Relaxed structures from a DFT study of these cases:
- (cyclopentadienyl)indium adsorbed on a full inhibitor layer of (dimethylamino)trimethylsilane (bound by SiMe3(NMe2) → SiC5H14N* + ½ H2; 2.0 per nm²) on bare Mo(110)
- the reaction InCp → C5H4In* + H* (by C-H scission; InCp = (cyclopentadienyl)indium) at a full inhibitor layer of (dimethylamino)trimethylsilane (bound by SiMe3(NMe2) → SiC5H14N* + ½ H2; 2.0 per nm²) on bare Mo(110)
- the reaction InCp → In* + C5H5* (InCp = (cyclopentadienyl)indium) at a full inhibitor layer of (dimethylamino)trimethylsilane (bound by SiMe3(NMe2) → SiC5H14N* + ½ H2; 2.0 per nm²) on bare Mo(110)
- the reaction [C5H14NSi]* + InCp → C5H5* + [C5H14NSi]In* (InCp = (cyclopentadienyl)indium) at a full inhibitor layer of (dimethylamino)trimethylsilane (bound by SiMe3(NMe2) → SiC5H14N* + ½ H2; 2.0 per nm²) on bare Mo(110)
- (cyclopentadienyl)indium adsorbed on a full inhibitor layer of (dimethylamino)trimethylsilane (bound by SiMe3(NMe2) → SiC5H14N* + ½ H2; 2.0 per nm²), less one molecule per cell, on bare Mo(110)
- the reaction InCp → In* + C5H5* (InCp = (cyclopentadienyl)indium) at a full inhibitor layer of (dimethylamino)trimethylsilane (bound by SiMe3(NMe2) → SiC5H14N* + ½ H2; 2.0 per nm²), less one molecule per cell, on bare Mo(110)

They can include metastable forms and reference structures, such as a clean host or a free molecule. Learned potentials proposed many of the starting structures, and made any amorphous part.

A slab (C20H47InMo88N3Si3), relaxed in r2SCAN+rVV10 with the first 44 atoms held:
162
Lattice="12.9631 0 0 -6.1003 11.8623 0 0 0 27.5" pbc="T T F"
Mo 6.482 0 6
Mo 9.15 0.539 6
Mo 11.819 1.078 6
Mo 1.525 1.618 6
Mo 4.194 2.157 6
Mo 6.863 2.696 6
Mo 9.532 3.235 6
Mo -0.762 3.774 6
Mo 1.906 4.314 6
Mo 4.575 4.853 6
Mo 7.244 5.392 6
Mo -3.05 5.931 6
Mo -0.381 6.47 6
Mo 2.288 7.01 6
Mo 4.957 7.549 6
Mo 7.625 8.088 6
Mo -2.669 8.627 6
Mo 0 9.166 6
Mo 2.669 9.706 6
Mo 5.338 10.245 6
Mo -4.957 10.784 6
Mo -2.288 11.323 6
Mo 0 0 8.223
Mo 2.669 0.539 8.223
Mo 5.338 1.078 8.223
Mo 8.007 1.618 8.223
Mo 10.676 2.157 8.223
Mo 0.381 2.696 8.223
Mo 3.05 3.235 8.223
Mo 5.719 3.774 8.223
Mo 8.388 4.314 8.223
Mo -1.906 4.853 8.223
Mo 0.763 5.392 8.223
Mo 3.431 5.931 8.223
Mo 6.1 6.47 8.223
Mo 8.769 7.01 8.223
Mo -1.525 7.549 8.223
Mo 1.144 8.088 8.223
Mo 3.813 8.627 8.223
Mo 6.482 9.166 8.223
Mo -3.813 9.706 8.223
Mo -1.144 10.245 8.223
Mo 1.525 10.784 8.223
Mo 4.194 11.323 8.223
Mo -0.759 3.757 10.427
Mo 4.96 7.543 10.448
Mo 7.605 8.101 10.438
Mo 6.476 0.004 10.45
Mo 9.146 0.532 10.467
Mo 11.82 1.082 10.456
Mo 1.532 1.622 10.47
Mo 4.192 2.138 10.465
Mo 6.88 2.708 10.475
Mo 9.54 3.241 10.466
Mo 1.895 4.305 10.462
Mo 4.569 4.841 10.453
Mo 7.243 5.394 10.47
Mo 9.906 5.913 10.469
Mo -0.385 6.457 10.473
Mo 2.298 7.029 10.454
Mo -2.676 8.619 10.465
Mo 0.001 9.178 10.453
Mo 2.676 9.713 10.466
Mo 5.333 10.226 10.466
Mo -4.948 10.799 10.471
Mo -2.283 11.318 10.451
Mo 12.946 0.016 12.584
Mo 5.339 1.069 12.592
Mo 8.021 1.634 12.574
Mo 10.709 2.22 12.579
Mo 3.023 3.281 12.627
Mo 5.687 3.774 12.583
Mo -1.966 4.897 12.625
Mo 0.776 5.417 12.571
Mo 3.444 5.943 12.57
Mo 6.125 6.442 12.572
Mo 8.755 6.993 12.579
Mo -1.477 7.579 12.629
Mo 1.152 8.096 12.58
Mo 6.485 9.159 12.571
Mo -3.804 9.703 12.578
Mo -1.112 10.219 12.564
Mo 4.169 11.383 12.603
Mo 2.681 0.508 12.689
Mo 0.405 2.682 12.661
Mo 3.811 8.594 12.714
Mo 1.554 10.744 12.669
Mo 8.343 4.242 12.78
C -2.614 6.43 14.321
H -3.582 7.053 14.481
C 1.546 3.115 14.589
C 2.703 11.297 14.56
H 3.799 11.597 14.643
H 2.649 3.382 14.681
H -1.867 7.142 14.77
H 8.317 0.296 15.043
H 6.486 11.854 15
H 4.888 0.331 15.074
N 2.778 0.484 15.109
H 1.085 3.983 15.085
H 5.953 8.315 15.083
N 3.86 8.621 15.133
N 8.43 4.362 15.188
H -4.445 10.547 15.249
H 4.278 1.981 15.34
H 6.333 4.577 15.343
H 7.224 6.105 15.336
H 2.605 6.918 15.323
H 0.66 8.347 15.258
H 5.459 10.006 15.3
H -2.684 10.341 15.273
H 9.234 2.412 15.419
H -1.404 3.32 15.383
H 4.344 6.579 15.357
H 7.462 2.513 15.47
C 4.107 0.929 15.577
C 5.225 8.978 15.576
C -3.511 10.972 15.624
Si 1.474 1.61 15.68
C 7.237 5.077 15.707
Si 9.958 5.218 15.677
C 3.568 7.281 15.687
Si 2.652 9.847 15.721
C 8.391 3.005 15.779
C -0.098 0.61 15.865
C 1.006 9.022 16.048
H 12.018 1.273 16.054
H 0.24 9.799 16.141
C -1.659 4.028 16.174
H -0.762 4.621 16.379
H 4.211 0.773 16.66
H 5.337 8.86 16.663
H -3.516 10.955 16.725
H 6.871 11.802 16.724
H 7.221 5.077 16.802
H 3.563 7.299 16.788
H 8.409 3.05 16.878
H 1.046 8.465 16.99
H 11.038 3.492 17.09
H 8.873 7.011 17.067
H 3.97 4.78 17.153
C 9.593 6.207 17.235
C 3.227 10.434 17.42
H 4.138 11.036 17.371
C 1.879 2.106 17.454
H 2.765 2.739 17.52
H -2.437 6.662 17.58
H 5.253 2.518 17.818
H 2.441 11.065 17.846
H 1.037 2.681 17.853
C 4.747 4.687 17.899
H 9.211 5.58 18.047
H 2.025 1.245 18.113
H 3.395 9.613 18.124
C 5.426 3.494 18.246
H 5.024 6.785 18.609
C 5.308 5.744 18.658
C 6.406 3.814 19.218
C 6.331 5.203 19.474
H 7.098 3.12 19.672
H 6.955 5.758 20.159
In 4.056 4.186 20.349

A slab (C20H47InMo88N3Si3), relaxed in r2SCAN+rVV10 with the first 44 atoms held:
162
Lattice="12.9631 0 0 -6.1003 11.8623 0 0 0 27.5" pbc="T T F"
Mo 6.482 0 6
Mo 9.15 0.539 6
Mo 11.819 1.078 6
Mo 1.525 1.618 6
Mo 4.194 2.157 6
Mo 6.863 2.696 6
Mo 9.532 3.235 6
Mo -0.762 3.774 6
Mo 1.906 4.314 6
Mo 4.575 4.853 6
Mo 7.244 5.392 6
Mo -3.05 5.931 6
Mo -0.381 6.47 6
Mo 2.288 7.01 6
Mo 4.957 7.549 6
Mo 7.625 8.088 6
Mo -2.669 8.627 6
Mo 0 9.166 6
Mo 2.669 9.706 6
Mo 5.338 10.245 6
Mo -4.957 10.784 6
Mo -2.288 11.323 6
Mo 0 0 8.223
Mo 2.669 0.539 8.223
Mo 5.338 1.078 8.223
Mo 8.007 1.618 8.223
Mo 10.676 2.157 8.223
Mo 0.381 2.696 8.223
Mo 3.05 3.235 8.223
Mo 5.719 3.774 8.223
Mo 8.388 4.314 8.223
Mo -1.906 4.853 8.223
Mo 0.763 5.392 8.223
Mo 3.431 5.931 8.223
Mo 6.1 6.47 8.223
Mo 8.769 7.01 8.223
Mo -1.525 7.549 8.223
Mo 1.144 8.088 8.223
Mo 3.813 8.627 8.223
Mo 6.482 9.166 8.223
Mo -3.813 9.706 8.223
Mo -1.144 10.245 8.223
Mo 1.525 10.784 8.223
Mo 4.194 11.323 8.223
Mo -0.758 3.757 10.426
Mo 4.959 7.543 10.447
Mo 7.604 8.101 10.437
Mo 0 9.177 10.45
Mo -2.283 11.318 10.45
Mo 6.48 0.005 10.454
Mo 9.147 0.536 10.462
Mo 11.822 1.082 10.454
Mo 1.532 1.623 10.468
Mo 4.193 2.137 10.464
Mo 6.881 2.709 10.475
Mo 9.541 3.242 10.466
Mo 1.895 4.306 10.461
Mo 4.571 4.84 10.451
Mo 7.242 5.395 10.469
Mo 9.906 5.913 10.468
Mo -0.386 6.457 10.472
Mo 2.299 7.029 10.455
Mo -2.678 8.619 10.463
Mo 2.674 9.714 10.465
Mo 5.333 10.224 10.462
Mo -4.945 10.8 10.469
Mo 12.949 0.019 12.583
Mo 5.337 1.072 12.589
Mo 8.03 1.633 12.583
Mo 10.72 2.229 12.58
Mo 3.022 3.286 12.622
Mo 5.688 3.776 12.582
Mo -1.967 4.9 12.627
Mo 0.774 5.418 12.571
Mo 3.448 5.95 12.569
Mo 6.12 6.447 12.576
Mo 8.751 6.991 12.574
Mo -1.477 7.583 12.627
Mo 1.149 8.102 12.577
Mo 6.481 9.161 12.565
Mo -3.806 9.704 12.577
Mo -1.12 10.219 12.564
Mo 4.172 11.384 12.591
Mo 2.676 0.511 12.691
Mo 0.406 2.682 12.663
Mo 3.803 8.598 12.723
Mo 1.547 10.741 12.661
Mo 8.342 4.236 12.785
C -2.619 6.44 14.316
H -3.589 7.061 14.474
C 2.693 11.363 14.525
C 1.547 3.142 14.583
H 3.796 11.645 14.612
H 2.652 3.402 14.673
H -1.872 7.158 14.759
H 12.6 0.001 15.013
H 8.321 0.371 15.008
H 4.892 0.365 15.065
N 2.781 0.512 15.108
H 1.093 4.013 15.081
H 5.898 8.285 15.137
N 3.82 8.668 15.138
N 8.436 4.376 15.195
H 4.278 2.014 15.327
H 6.338 4.589 15.346
H 7.227 6.118 15.339
H 2.51 7.008 15.343
H 0.598 8.466 15.285
H 5.468 9.998 15.286
H -2.674 10.373 15.288
H -4.435 10.571 15.26
H 9.247 2.432 15.439
H -1.39 3.349 15.383
H 4.236 6.614 15.383
H 7.474 2.526 15.49
C 4.111 0.963 15.568
C 5.19 8.99 15.595
C -3.503 11.003 15.633
Si 1.475 1.638 15.677
C 7.241 5.09 15.711
Si 9.962 5.236 15.681
C 3.482 7.343 15.705
Si 2.631 9.926 15.705
C 8.402 3.023 15.795
C -0.095 0.636 15.869
H 12.018 1.298 16.04
C 0.972 9.14 16.062
C -1.648 4.055 16.174
H 0.23 9.939 16.157
H -0.753 4.654 16.378
H 4.221 0.811 16.652
H 5.278 8.908 16.688
H -3.512 10.994 16.734
H -6.092 11.844 16.743
H 7.224 5.092 16.806
H 3.476 7.375 16.805
H 8.421 3.076 16.894
H 1.012 8.597 17.012
H 11.055 3.516 17.09
H 3.963 4.803 17.118
H 8.88 7.034 17.067
C 9.598 6.228 17.237
H 4.157 11.104 17.322
C 1.879 2.142 17.449
C 3.225 10.539 17.388
H 2.758 2.784 17.513
H -2.43 6.682 17.579
H 1.031 2.708 17.847
H 2.462 11.211 17.793
H 5.22 2.558 17.89
C 4.73 4.733 17.877
H 9.216 5.604 18.05
H 2.034 1.283 18.109
H 3.362 9.733 18.115
C 5.397 3.55 18.279
H 5.014 6.856 18.503
C 5.29 5.816 18.599
C 6.367 3.902 19.249
C 6.299 5.302 19.449
H 7.048 3.222 19.74
H 6.919 5.879 20.118
In 4.013 4.332 20.341

A slab (C20H47InMo88N3Si3), relaxed in r2SCAN+rVV10 with the first 44 atoms held:
162
Lattice="12.9631 0 0 -6.1003 11.8623 0 0 0 27.5" pbc="T T F"
Mo 6.482 0 6
Mo 9.15 0.539 6
Mo 11.819 1.078 6
Mo 1.525 1.618 6
Mo 4.194 2.157 6
Mo 6.863 2.696 6
Mo 9.532 3.235 6
Mo -0.762 3.774 6
Mo 1.906 4.314 6
Mo 4.575 4.853 6
Mo 7.244 5.392 6
Mo -3.05 5.931 6
Mo -0.381 6.47 6
Mo 2.288 7.01 6
Mo 4.957 7.549 6
Mo 7.625 8.088 6
Mo -2.669 8.627 6
Mo 0 9.166 6
Mo 2.669 9.706 6
Mo 5.338 10.245 6
Mo -4.957 10.784 6
Mo -2.288 11.323 6
Mo 0 0 8.223
Mo 2.669 0.539 8.223
Mo 5.338 1.078 8.223
Mo 8.007 1.618 8.223
Mo 10.676 2.157 8.223
Mo 0.381 2.696 8.223
Mo 3.05 3.235 8.223
Mo 5.719 3.774 8.223
Mo 8.388 4.314 8.223
Mo -1.906 4.853 8.223
Mo 0.763 5.392 8.223
Mo 3.431 5.931 8.223
Mo 6.1 6.47 8.223
Mo 8.769 7.01 8.223
Mo -1.525 7.549 8.223
Mo 1.144 8.088 8.223
Mo 3.813 8.627 8.223
Mo 6.482 9.166 8.223
Mo -3.813 9.706 8.223
Mo -1.144 10.245 8.223
Mo 1.525 10.784 8.223
Mo 4.194 11.323 8.223
Mo 1.528 1.639 10.447
Mo 4.208 2.139 10.436
Mo -0.741 3.767 10.437
Mo -0.394 6.464 10.426
Mo 2.306 7.006 10.446
Mo 4.963 7.561 10.442
Mo 7.629 8.116 10.427
Mo 0.007 9.167 10.449
Mo 9.136 0.536 10.467
Mo 11.815 1.071 10.457
Mo 6.884 2.72 10.48
Mo 9.544 3.258 10.476
Mo 1.898 4.307 10.454
Mo 4.577 4.838 10.458
Mo 7.26 5.399 10.482
Mo 9.901 5.912 10.456
Mo -2.673 8.649 10.477
Mo 2.667 9.722 10.485
Mo 5.33 10.236 10.461
Mo -4.962 10.794 10.469
Mo -2.301 11.309 10.462
Mo 0.369 11.841 10.463
Mo 8.001 1.642 12.54
Mo 6.132 6.45 12.53
Mo -1.496 7.56 12.547
Mo 12.924 0.01 12.572
Mo 2.688 0.526 12.601
Mo 5.358 1.121 12.555
Mo 10.692 2.181 12.564
Mo 3.025 3.251 12.608
Mo 5.68 3.791 12.599
Mo -1.959 4.851 12.622
Mo 0.78 5.367 12.59
Mo 3.471 5.976 12.557
Mo 8.789 6.971 12.608
Mo 1.192 8.081 12.598
Mo 6.504 9.195 12.59
Mo 0.381 2.699 12.656
Mo 3.824 8.581 12.697
Mo -3.812 9.655 12.689
Mo -1.165 10.313 12.728
Mo 1.545 10.751 12.692
Mo 4.155 11.361 12.668
Mo 8.39 4.347 12.887
C 1.44 3.797 14.356
C 9.64 5.682 14.428
H 2.721 0.216 14.547
H 2.568 3.705 14.54
H 1.264 4.911 14.543
H -3.417 6.817 14.543
C -2.888 11.025 14.459
H -2.213 5.506 14.613
H 6.246 7.821 14.634
C 2.975 11.182 14.629
H 6.072 9.629 14.736
H 1.848 11.197 14.726
H 7.617 1.626 14.95
H 5.741 2.999 14.946
In -0.173 8.537 14.88
H 9.364 0.321 14.968
C -1.528 10.972 15.045
H 5.173 0.014 15.124
H 4.334 6.437 15.135
N 4.3 8.543 15.105
H -4.715 9.861 15.107
N 7.708 3.705 15.223
H 5.867 4.751 15.229
C 5.759 8.653 15.175
C -3.641 9.985 15.18
H -0.491 1.114 15.41
H 9.225 2.256 15.435
H 11.505 2.571 15.395
C 6.276 3.783 15.517
C 8.152 2.358 15.583
H 2.805 7.16 15.664
C 3.888 7.263 15.713
Si 8.727 5.019 15.89
Si 3.571 10.002 15.905
C -0.676 2.044 15.951
Si 0.849 3.11 16.02
H 6.716 6.484 16.15
H 6.152 8.64 16.198
C -2.848 9.441 16.182
C -1.561 10.025 16.158
H 3.544 3.66 16.448
H 5.738 11.196 16.39
H -0.207 5.304 16.548
H 7.904 2.11 16.627
H 6.065 3.599 16.58
H 4.203 2.036 16.667
N 2.108 2.147 16.705
C 7.609 6.257 16.722
H 4.226 7.178 16.757
H 1.553 8.758 16.84
H 10.621 3.701 16.899
H 8.142 7.196 16.891
H -3.163 8.684 16.888
H 11.918 1.806 16.954
C 3.404 2.719 16.986
H -0.905 10.076 17.02
C 4.889 10.822 16.96
H 0.99 0.405 17.069
C 0.494 4.636 17.059
H 2.737 0.198 17.16
C 9.832 4.364 17.244
H 1.413 5.207 17.228
C 2.315 9.456 17.19
C 1.914 0.886 17.388
H 4.432 11.678 17.466
H 1.804 10.351 17.561
H -2.65 5.218 17.732
H 7.295 5.87 17.696
H 5.263 10.149 17.736
H 9.25 3.837 18.005
H 0.073 4.38 18.035
H 2.823 8.995 18.042
H 3.547 2.923 18.06
H 1.877 1.006 18.483

A slab (C20H47InMo88N3Si3), relaxed in r2SCAN+rVV10 with the first 44 atoms held:
162
Lattice="12.9631 0 0 -6.1003 11.8623 0 0 0 27.5" pbc="T T F"
Mo 6.482 0 6
Mo 9.15 0.539 6
Mo 11.819 1.078 6
Mo 1.525 1.618 6
Mo 4.194 2.157 6
Mo 6.863 2.696 6
Mo 9.532 3.235 6
Mo -0.762 3.774 6
Mo 1.906 4.314 6
Mo 4.575 4.853 6
Mo 7.244 5.392 6
Mo -3.05 5.931 6
Mo -0.381 6.47 6
Mo 2.288 7.01 6
Mo 4.957 7.549 6
Mo 7.625 8.088 6
Mo -2.669 8.627 6
Mo 0 9.166 6
Mo 2.669 9.706 6
Mo 5.338 10.245 6
Mo -4.957 10.784 6
Mo -2.288 11.323 6
Mo 0 0 8.223
Mo 2.669 0.539 8.223
Mo 5.338 1.078 8.223
Mo 8.007 1.618 8.223
Mo 10.676 2.157 8.223
Mo 0.381 2.696 8.223
Mo 3.05 3.235 8.223
Mo 5.719 3.774 8.223
Mo 8.388 4.314 8.223
Mo -1.906 4.853 8.223
Mo 0.763 5.392 8.223
Mo 3.431 5.931 8.223
Mo 6.1 6.47 8.223
Mo 8.769 7.01 8.223
Mo -1.525 7.549 8.223
Mo 1.144 8.088 8.223
Mo 3.813 8.627 8.223
Mo 6.482 9.166 8.223
Mo -3.813 9.706 8.223
Mo -1.144 10.245 8.223
Mo 1.525 10.784 8.223
Mo 4.194 11.323 8.223
Mo 1.521 1.636 10.428
Mo 4.208 2.144 10.43
Mo -0.748 3.771 10.45
Mo 4.968 7.558 10.447
Mo 7.639 8.122 10.445
Mo 0.013 9.174 10.424
Mo -4.97 10.791 10.447
Mo 9.131 0.538 10.465
Mo 11.811 1.069 10.455
Mo 6.878 2.71 10.48
Mo 9.546 3.258 10.484
Mo 1.898 4.302 10.456
Mo 4.58 4.836 10.457
Mo 7.261 5.397 10.484
Mo 9.902 5.912 10.47
Mo -0.392 6.465 10.46
Mo 2.308 7.01 10.458
Mo -2.658 8.639 10.472
Mo 2.669 9.718 10.468
Mo 5.324 10.226 10.457
Mo -2.309 11.31 10.461
Mo 0.355 11.844 10.47
Mo 7.995 1.643 12.54
Mo 6.116 6.451 12.534
Mo -1.468 7.595 12.544
Mo 2.683 0.499 12.573
Mo 5.299 1.089 12.591
Mo 10.687 2.193 12.57
Mo 0.373 2.655 12.638
Mo 3.013 3.237 12.586
Mo 5.661 3.769 12.588
Mo 0.811 5.333 12.65
Mo 3.481 5.977 12.566
Mo 8.785 6.954 12.61
Mo 1.214 8.084 12.589
Mo 6.494 9.177 12.617
Mo 6.799 11.847 12.551
Mo -1.958 4.857 12.672
Mo 3.816 8.582 12.718
Mo -1.097 10.247 12.726
Mo 1.552 10.742 12.658
Mo 4.144 11.359 12.651
Mo -3.853 9.669 12.761
Mo 8.362 4.318 12.879
C 1.453 3.579 14.398
C 9.515 5.6 14.427
H 9.415 6.735 14.548
C -2.024 11.738 14.519
H 2.58 3.461 14.564
H 1.304 4.701 14.595
H -2.339 5.427 14.64
H 6.315 8.11 14.62
C 2.951 11.188 14.606
C -3.514 11.433 14.594
H 1.829 11.299 14.685
H 5.959 9.881 14.83
H 9.394 0.314 14.937
H 7.472 1.583 14.929
H 5.6 3.043 14.94
In -0.039 6.834 14.893
C -3.644 10.011 14.944
C -1.332 10.489 14.891
H 4.452 0.808 14.959
C -2.327 9.472 15.02
H 1.927 0.284 15.08
N 4.301 8.592 15.116
N 7.597 3.655 15.244
H 4.57 6.505 15.191
C 5.741 8.866 15.209
H 5.804 4.771 15.322
H 9.088 2.184 15.426
H 11.534 2.241 15.413
H -2.115 8.485 15.409
H -0.384 10.452 15.412
H 12.519 0.799 15.489
C 6.173 3.772 15.549
H -4.473 9.606 15.511
C 8.017 2.296 15.577
H 2.967 7.056 15.687
C 4.031 7.286 15.745
Si 8.643 4.94 15.909
Si 3.391 9.953 15.893
C -0.639 1.751 15.992
H 6.86 6.66 16.048
Si 0.859 2.864 16.057
H 1.145 8.882 16.149
H 6.126 8.801 16.234
H 3.555 3.462 16.44
H 7.766 2.028 16.616
H 5.964 3.536 16.602
N 2.152 1.931 16.75
C 7.591 6.237 16.733
H 10.525 3.55 16.813
H 4.36 7.267 16.795
C 1.9 9.313 16.809
H -0.34 4.912 16.916
H 5.41 11.128 16.852
H 11.95 1.551 17.001
H 4.239 1.922 16.978
C 3.385 2.602 17.093
H 8.236 7.05 17.079
C 9.777 4.234 17.211
C 0.48 4.268 17.242
C 4.488 10.687 17.228
H 1.018 0.251 17.312
H 1.442 10.164 17.324
H 1.354 4.911 17.385
H 2.762 0.065 17.489
C 1.931 0.775 17.595
H 7.06 5.837 17.601
H 2.148 8.566 17.567
H 10.31 5.059 17.692
H 3.932 11.478 17.739
H 9.212 3.708 17.987
H 4.75 9.938 17.981
H 3.392 2.965 18.135
H 0.208 3.849 18.217
H 1.855 1.043 18.661

A slab (C15H42Mo88N3Si3), relaxed in r2SCAN+rVV10 with the first 44 atoms held:
151
Lattice="12.9631 0 0 -6.1003 11.8623 0 0 0 25" pbc="T T F"
Mo 6.482 0 6
Mo 9.15 0.539 6
Mo 11.819 1.078 6
Mo 1.525 1.618 6
Mo 4.194 2.157 6
Mo 6.863 2.696 6
Mo 9.532 3.235 6
Mo -0.762 3.774 6
Mo 1.906 4.314 6
Mo 4.575 4.853 6
Mo 7.244 5.392 6
Mo -3.05 5.931 6
Mo -0.381 6.47 6
Mo 2.288 7.01 6
Mo 4.957 7.549 6
Mo 7.625 8.088 6
Mo -2.669 8.627 6
Mo 0 9.166 6
Mo 2.669 9.706 6
Mo 5.338 10.245 6
Mo -4.957 10.784 6
Mo -2.288 11.323 6
Mo 0 0 8.223
Mo 2.669 0.539 8.223
Mo 5.338 1.078 8.223
Mo 8.007 1.618 8.223
Mo 10.676 2.157 8.223
Mo 0.381 2.696 8.223
Mo 3.05 3.235 8.223
Mo 5.719 3.774 8.223
Mo 8.388 4.314 8.223
Mo -1.906 4.853 8.223
Mo 0.763 5.392 8.223
Mo 3.431 5.931 8.223
Mo 6.1 6.47 8.223
Mo 8.769 7.01 8.223
Mo -1.525 7.549 8.223
Mo 1.144 8.088 8.223
Mo 3.813 8.627 8.223
Mo 6.482 9.166 8.223
Mo -3.813 9.706 8.223
Mo -1.144 10.245 8.223
Mo 1.525 10.784 8.223
Mo 4.194 11.323 8.223
Mo 6.468 0.005 10.433
Mo 4.201 2.153 10.444
Mo -0.758 3.764 10.434
Mo -0.383 6.474 10.45
Mo 7.607 8.102 10.434
Mo 9.145 0.528 10.465
Mo 11.81 1.071 10.452
Mo 1.523 1.603 10.466
Mo 6.861 2.697 10.455
Mo 9.532 3.231 10.456
Mo 1.905 4.318 10.453
Mo 4.567 4.847 10.464
Mo 7.248 5.407 10.476
Mo 9.907 5.931 10.468
Mo 2.302 7.029 10.482
Mo 4.962 7.547 10.464
Mo -2.685 8.616 10.469
Mo 0.003 9.17 10.463
Mo 2.681 9.708 10.462
Mo 5.332 10.242 10.508
Mo -4.964 10.788 10.467
Mo -2.284 11.316 10.456
Mo 0.346 2.683 12.545
Mo 2.713 0.532 12.562
Mo 5.353 1.078 12.584
Mo 8.005 1.614 12.557
Mo 10.654 2.168 12.608
Mo 3.034 3.261 12.628
Mo 5.681 3.759 12.589
Mo 8.325 4.251 12.629
Mo -1.969 4.85 12.571
Mo 0.789 5.365 12.613
Mo 3.464 5.957 12.581
Mo 6.136 6.476 12.567
Mo -1.49 7.583 12.629
Mo 1.119 8.022 12.595
Mo 6.552 9.178 12.577
Mo -3.8 9.676 12.587
Mo -1.113 10.219 12.586
Mo 1.521 10.751 12.616
Mo 4.256 11.374 12.632
Mo 8.823 6.981 12.66
Mo 0.004 0.05 12.784
Mo 3.806 8.624 12.84
C 1.248 3.591 14.375
C -2.615 6.478 14.367
C 3.046 10.449 14.385
H -2.179 5.436 14.551
H -1.704 7.131 14.611
H 2.05 10.988 14.572
H 2.343 3.521 14.662
H 0.945 4.615 14.734
H 3.769 11.262 14.699
H 2.727 1.001 14.813
H 8.916 4.23 14.94
H 4.148 5.741 15.03
N 0.64 0.689 15.14
H -3.877 11.151 15.051
H 6.026 7.176 15.176
N 4.009 7.841 15.193
H 10.876 2.192 15.277
H 2.495 6.369 15.298
H 0.8 8.007 15.31
H 5.816 8.932 15.288
C 2.048 0.319 15.367
H 7.222 4.011 15.453
H 8.241 8.799 15.493
Si 0.406 2.435 15.603
C 3.545 6.498 15.563
C 5.411 7.972 15.618
Si 2.985 9.193 15.748
H 11.716 0.016 15.802
C 8.215 4.34 15.787
H 6.888 10.644 15.767
H -1.627 3.785 15.859
C 11.559 2.721 15.952
Si -3.427 6.768 16.044
C 6.669 11.687 16
C 1.265 8.583 16.118
H -3.093 9.182 16.058
C -3.963 8.541 16.237
N 8.188 5.702 16.267
H 0.613 9.442 16.305
H 2.339 0.409 16.423
H 8.567 3.622 16.548
H 3.669 6.307 16.64
H 5.502 7.9 16.711
H 11.321 2.416 16.978
H 1.275 7.961 17.019
H -6.084 11.855 17.068
C 1.284 2.707 17.247
H 2.372 2.696 17.152
H -1.264 7.155 17.221
H -4.34 8.766 17.239
H -1.719 5.452 17.337
H 6.345 5.517 17.257
H 4.675 10.286 17.257
C -2.109 6.473 17.359
C 3.668 9.878 17.355
C 7.381 5.816 17.465
H 0.999 3.701 17.607
H 3.016 10.685 17.703
H 7.363 6.846 17.826
H 0.999 1.99 18.022
H 3.689 9.113 18.137
H 7.752 5.174 18.28
H -2.512 6.648 18.361
